formula  space group  method  result
W5Re2C7  Amm2  DFT-r2SCAN  shear modulus 308 GPa; Young's modulus 741 GPa
Al2SbP  I-42d  r2SCAN+rVV10  volume 24.4 Å³/atom
FeB4O7  Cmcm  r2SCAN+U  largest atomic moment 3.45 μB; magnetisation 0.00 T; lead of parallel spins over the best other order -2 meV per magnetic atom
Ba3PtZrSe3S3  Cc  DFT-r2SCAN  density 5.53 g/cm³; energy above competing phases 67 meV/atom; cohesive energy 4.95 eV/atom